Task: estimate the transition-state theory on r2SCAN+rVV10 result for the reaction [C6H5O3P]H* + HfCl4 → [C6H5O3P]HfCl3* + HCl at a full inhibitor layer of phenylphosphonic acid (bound by PhPO3H2 + OH* → PC6H5O3* + H* + H2O; 3.3 per nm²), less one molecule per cell, on amorphous HfO$_2$ with 6.7 OH per 100 Å² of surface (surface cell area 1.19 nm², p = 10 Pa) (remark: not checked against measurements; one patch of a glass that a learned potential made; with estimated vibrations).
Answer: log10 of the net rate per site in s⁻¹, ignoring competing reactions (150 °C) 4.1, log10 of the net rate per site in s⁻¹, ignoring competing reactions (250 °C) 4.1 and log10 of the net rate per site in s⁻¹, ignoring competing reactions (350 °C) 4.1